Calculations on wurtzite GaN alloyed with Zn at 4.17% of the metal sites and O at 4.17% of the non-metal sites (stress-free, one quasi-random Ga46Zn2N46O2 cell, single domain) with r2SCAN+rVV10 (remark: not checked against measurements) yield a piezoelectric constant e33 of 0.81 C/m², a piezoelectric constant e31 of -0.44 C/m², a piezoelectric constant e15 of -0.31 C/m² and a piezoelectric constant e31,f of a clamped film of -0.64 C/m².
With r2SCAN+rVV10 with PBEsol's Born charges and ε∞, we obtain for TiO<sub>2</sub>:Ga,P (rutile, 1 Ga_Ti + 1 P_Ti in 8 f.u.) (lowest arrangement found, stress-free, space group Cm, the ideal rutile cell's axes a ≤ b, single domain at 0 K and fixed strain) (remark: this method missed its lab check; a very soft mode makes the permittivity uncertain along one axis; functionals give different space groups; the cell is polar, so this may be a frozen ferroelectric's response; undoped rutile TiO2 comes out much too soft) a lowest principal static permittivity of 66.8, a middle principal static permittivity of 73.5 and a highest principal static permittivity of 167.
Calculations on yttrium replacing silicon (YSi) in zinc-blende Si<sub>0.5</sub>Ge<sub>0.5</sub> (No. 216) (an ordered alloy, in its lowest form at each charge) with HSE06 hybrid DFT (remark: not checked against measurements) yield a change in formation energy at a hydrostatic volume change of -1.5% (charge -1, Fermi level at the valence band top) of 100 meV, a change in formation energy at a hydrostatic volume change of +1.5% (charge -1, Fermi level at the valence band top) of -104 meV, a change in formation energy at -2% biaxial strain in the (001) plane in the most favourable orientation (charge -1, Fermi level at the valence band top) of 20 meV, a change in formation energy at +2% biaxial strain in the (001) plane in the most favourable orientation (charge -1, Fermi level at the valence band top) of -403 meV, a change in formation energy at -1% strain under uniaxial stress along [110] in the most favourable orientation (charge -1, Fermi level at the valence band top) of -56 meV and a change in formation energy at +1% strain under uniaxial stress along [110] in the most favourable orientation (charge -1, Fermi level at the valence band top) of -110 meV.
Calculations on a Ga atom (neighbours O at 1.77, 1.86, 1.86 and 1.88 Å; nearest metal Ga at 3.02 Å) in amorphous InGaZnO<sub>4</sub> with a low mass density of 5.53 g cm⁻³ (defect-free, quenched sample 7) with HSE06 ΔSCF on r2SCAN geometries (remark: not checked against measurements; a learned potential made the glass) yield a core-level Ga 2p binding-energy shift (relative to its element's mean in the defect-free film) of -0.18 eV.
With transition-state theory on optB88-vdW//r2SCAN+rVV10, we obtain for the reaction O-[C4H12NSi]* + HfCl4 → O-HfCl3* + [C4H12NSi]Cl at a full inhibitor layer of bis(dimethylamino)dimethylsilane (bound by SiMe2(NMe2)2 + H* → SiC4H12N* + C2H7N; 0.7 per nm²) on methylated amorphous SiO2 (a model of SiOCH), with 2.8 Si-CH3 and 1.4 OH per nm² (1.45 nm² cell, gas at 10 Pa) (remark: not checked against measurements; one patch of a glass that a learned potential made; the slab may have a lower form; with estimated vibrations) a log10 of the rate constant of the reaction from the adsorbed state in s⁻¹ (250 °C) of -4.6.
Calculations on dichlorobis(cyclopentadienyl)hafnium adsorbed on non-crystalline Al<sub>2</sub>O<sub>3</sub> with 7.2 surface OH groups per square nanometer (1.11 nm² cell) with transition-state theory on optB88-vdW//r2SCAN+rVV10 (remark: not checked against measurements; one patch of a glass that a learned potential made; the slab has a lower form) yield a Arrhenius activation energy of molecular desorption (250 °C) of 1.38 eV, a log10 of the rate constant of molecular desorption in s⁻¹ (150 °C) of 2.0, a log10 of the rate constant of molecular desorption in s⁻¹ (250 °C) of 5.2, a log10 of the rate constant of molecular desorption in s⁻¹ (350 °C) of 7.3 and a log10 of the rate constant of molecular desorption in s⁻¹ (450 °C) of 8.8.
With rev-vdW-DF2, we obtain for the reaction chain-C6* → CCCCC* + C* on Si-terminated PtSi(011) (axes b < a < c) (chain-C6: a chain of bare carbon atoms) a C-C distance in the transition state (breaking bond) of 2.21 Å, a magnitude of the transition state's imaginary frequency (rigid slab) of 215 cm-1, a net Bader charge on the adsorbate in the transition state of -3.10 e and a zero-point correction to the forward barrier of -0.08 eV.
With DFT-LDA, we obtain for rutile GeO<sub>2</sub> (remark: the same calculation in r2SCAN+rVV10 missed its lab check) a static permittivity (at 0 K) of 13.1.